DFT results

[r²SCAN] brookite titanium dioxide (Pbca, #61), +1.5% equibiaxial strain in (001): longest center-to-vertex distance in the Ti coordination polyhedron = 2.049 angstrom, perpendicular strain ε_⊥ along the (001) normal = -1.439 %
[r²SCAN] Hf2TiPd4P4 (Pm), -1.5% uniaxial strain along [001]: longest center-to-vertex distance in the Ti coordination polyhedron = 3.025 angstrom, mean ε_trans = 0.521 %